{"compound": "BeSe(110) [F-43m] grown on GeTe(110) [Fm-3m]", "method": "r2SCAN+rVV10", "work of separation [J/m²]": 0.217, "shortest interatomic distance across the interface [Å]": 3.58, "interface dipole Δ [eV]": -0.0407}
{"compound": "NiSi(111) [Pnma] grown on Ba2PCl(0001) [R-3m]", "method": "r2SCAN+rVV10", "shortest interatomic distance across the interface [Å]": 2.21, "interface dipole Δ [eV]": 0.513}
{"compound": "TiN(100) [Fm-3m] grown on Al4C3(0001) [R-3m]", "method": "r2SCAN+rVV10", "shortest interatomic distance across the interface [Å]": 2.06, "interface dipole Δ [eV]": -0.223}
{"compound": "Pm-3m TbHg(100) on Pna21 BiInO3(110)", "method": "r2SCAN+rVV10", "remark": "this method failed a lab check: work of separation", "work of separation [J/m²]": 4.19}